DFT results

1. Al(CH3)2* on Al/Ru-terminated RuAl(110): optB88-vdW//rev-vdW-DF2 (remark: the same calculation in rev-vdW-DF2 missed its lab check; some starts fell apart, so it may be short-lived) E_form (ref. Al(s), CH4(g), H2(g)) -0.54 eV
2. BH2 on Ir(111) with 7.8 preadsorbed Cl atoms per nm², periodic surface cell of 1.03 square nanometres: optB88-vdW//rev-vdW-DF2 (remark: the same calculation in rev-vdW-DF2 missed its lab check on clean surfaces; the layer rearranges into a higher form than its reference, and a lower one may exist; an adsorbed state may be short-lived; the search may have missed a lower arrangement of the layer) formation energy referenced to gas-phase BH3 and H2 -1.36 eV, coverage-induced change in adsorption energy from the clean surface (positive if weaker) 0.66 eV
3. C on Si's site near the interface of SiO2 on the polar faces of 4H-SiC (model 3), 1.6 Å into the 4H-SiC from interface 2, the C face, (000-1), of 4H-SiC against SiO2, at a site bonded to 4 C, Fermi level at the VBM of 4H-SiC, against graphite and Si: r²SCAN (remark: one site in one model; not checked against measurements) formation energy of the +2 charge state 2.03 eV, formation energy of the +1 charge state 1.77 eV, formation energy of the 0 charge state 1.76 eV, formation energy of the -1 charge state 4.84 eV